First-principles data

crystal	symmetry	functional	result
C14H6K2O18Tb2	#2	r2SCAN+rVV10	potassium electric field gradient (Vzz) 1.99 ×10²¹ V/m²; EFG asymmetry parameter η at the K site 0.76; K NQCC (absolute value) 2.91 MHz; maximum potassium nuclear quadrupole resonance (NQR) frequency 1.58 MHz
F6GeKNa	#62	DFT (r2SCAN)	CBM effective mass 0.66 m0
Co2CrGe	#123	DFT (r2SCAN)	saturation magnetic polarisation Js 1.01 T; spin polarization at EF 95 %
AsF2Rb5S4	#38	r2SCAN+rVV10	E_form -1.61 eV atom⁻¹
Na2O6Sc2V	#12	hybrid DFT (HSE06)	theoretical minimum vertical gap between the valence and conduction bands 3.12 eV
VGa12Al6	R-3	DFT (r2SCAN)	L* (CIELAB colour) 88; CIE a* 0.00; b* 0.00; C* (CIELAB color) 1
Ga3Ir4Mg	#123	DFT (r2SCAN)	interband ε2 averaged over 800–2500 nm 17
Mn6NbTi5	#71	DFT (r2SCAN)	3d orbital population per Ti atom (occupied states) 2.9; barycentre of the filled part of the Ti 3d band referenced to the Fermi energy -1.76 eV; 4d orbital population per Nb atom (occupied states) 4.4; barycentre of the filled part of the Nb 4d band referenced to the Fermi energy -2.51 eV; 3d orbital population per Mn atom (occupied states) 5.9; barycentre of the filled part of the Mn 3d band referenced to the Fermi energy -1.81 eV
NaCuGa2Se4	I-4	DFT (r2SCAN)	m* of holes parallel to the (001) plane 1.8 m0; effective mass of holes in the c direction 0.85 m0
Np(PO4)F2	Pmmn	r2SCAN+rVV10	average Bader volume of Np 15.4 Å3; average Bader volume of P 2.8 Å3; average Bader volume of O 16.9 Å3; average Bader volume of F 17.4 Å3
Nb6S8Sn	#147	DFT (r2SCAN)	Im ε_inter at ħω = 0.5 eV 22; Im ε_inter at ħω = 0.75 eV 13; Im ε_inter at ħω = 1 eV 12; Im ε_inter at ħω = 1.25 eV 14; Im ε_inter at ħω = 1.5 eV 16; Im ε_inter at ħω = 2 eV 16
As4HfNi4V2	#6	DFT (r2SCAN)	resistivity–mean free path product along the worst axis 201 ×10⁻¹⁶ Ω m²
GaGeTi6	#187	DFT (r2SCAN)	4s orbital population per Ge atom (occupied states) 1.4; barycentre of the filled part of the Ge 4s band referenced to the Fermi energy -9.45 eV; 4p orbital population per Ge atom (occupied states) 3.3; barycentre of the filled part of the Ge 4p band referenced to the Fermi energy -3.42 eV
Na2O4TaTl	#121	r2SCAN shifted to the HSE06 gap	zero-frequency electronic refractive index 1.91; ε∞ 3.63; index of refraction n for 589 nm light 1.96; birefringence in the long-wavelength limit 0.008; Δn at 589 nm 0.013; Abbe number Vd 25
PtSe2TeY4	#10	r2SCAN+rVV10	Im ε_inter at ħω = 0.5 eV 42; Im ε_inter at ħω = 0.75 eV 28; Im ε_inter at ħω = 1 eV 14; Im ε_inter at ħω = 1.25 eV 8.2; Im ε_inter at ħω = 1.5 eV 5.0; Im ε_inter at ħω = 2 eV 5.2
La3N6TaZr2	#12	DFT (r2SCAN)	5d orbital population per Ta atom (occupied states) 2.8; barycentre of the filled part of the Ta 5d band referenced to the Fermi energy -4.59 eV; 2p orbital population per N atom (occupied states) 4.0; barycentre of the filled part of the N 2p band referenced to the Fermi energy -4.03 eV